Crystal & System & Theory & Remark & Result \\
\hline
amorphous InGaZnO$_4$ (a-InGaZnO$_4$) & In atom (neighbours O at 2.11, 2.11, 2.18, 2.24, 2.25 and 2.32 Å; nearest metal Zn at 2.93 Å; 4.83 Å from the defect) at an O vacancy (charge +1; the missing O was bonded to 1 Ga and 2 Zn; nearest metals Ga at 1.7 Å, Zn at 2.1 Å, Zn at 2.4 Å, Ga at 3.2 Å and Ga at 3.4 Å) & LAK on r2SCAN geometries & not checked against measurements; a learned potential made the glass; it may ionize in a larger cell; the isotropic part lacks core polarization; this form is never the stable one in HSE06 & isotropic ¹¹⁵In hyperfine coupling 227 MHz; principal ¹¹⁵In hyperfine value (smallest in size) 221 MHz; principal ¹¹⁵In hyperfine value (middle in size) 222 MHz; principal ¹¹⁵In hyperfine value (largest in size) 238 MHz \\
α-cristobalite SiO$_2$(101) with a single-silanol density of 4.9 × 10^14 cm⁻² & etch step (*NH)2(*O)SiF + HF(g) + HF(g) → (*NH)(*O)SiF2···*NH2 + HF(g) (HF adding across the Si-N back bond, with a second HF as the proton's relay; NH in place of two of the site's O neighbours), 1.63 nm² cell & ωB97M-V//r2SCAN+rVV10 & r2SCAN+rVV10 missed its lab check on barriers; a higher saddle may lie on the way; the saddle covers only a later part of the step & activation barrier (from the adsorbed state) 0.39 eV; transition-state energy (relative to the separated reactants) -0.49 eV \\
isolated slab with 6 metal-atom layers built from bulk ferroelectric Pca21 HfO$_2$ in the (001) orientation & polar axis c, 1×2 cell, with 2 × (OH⁻ added on the positive face and H⁺ added on the negative face) per 52 Å² cell & r2SCAN+rVV10 & not checked against measurements & mean bond length in cation layer 1 (counted from the polarization's positive face) 2.072 Å; mean bond length in cation layer 2 (counted from the polarization's positive face) 2.133 Å; mean bond length in cation layer 3 (counted from the polarization's positive face) 2.131 Å; mean bond length in cation layer 4 (counted from the polarization's positive face) 2.130 Å; mean bond length in cation layer 5 (counted from the polarization's positive face) 2.144 Å; mean bond length in cation layer 6 (counted from the polarization's positive face) 2.076 Å \\